First-principles data

According to r²SCAN ΔSCF on r²SCAN+rVV10 geometries, an Al atom (in C2H6AlO3; bonded to 2 C and O, and to 2 O of the surface) of the adsorbed product of the step O-AlMe2* + O3 → O-AlMe(CH2-OOOH)* (earlier: AlMe3 monomer binds at O-H and loses Me as CH4) on hydroxylated (0001) surface of α-Al2O3 with a bridging OH density of 15.3 nm⁻² (coverage = 0.73/nm2) (remark: its lab check passed, but had no case like this; its calibration, in a metal, may not carry over; the product may have lower forms) has an Al 2p3/2 core-electron binding energy (CEBE) from the adsorbate-free substrate's vacuum level on a scale anchored to one measured line of 77.28 eV.